crystal, space group, system, functional, result
TaSi₂ (tantalum disilicide), "P6₂22, hexagonal", Li diffusing interstitially, r2SCAN, magnetic moment of Li (at the transition state) 0.0 μB; relaxation volume (at the transition state) 13.4 Å³; shortest Li-Si distance (at the transition state) 2.07 Å; shortest Li-Ta distance (at the transition state) 2.42 Å
Ti2N, P42/mnm, Li on Ti's site, r2SCAN, magnetic moment of Li 0.0 μB; relaxation volume -1.3 Å³; shortest Li-N distance 2.04 Å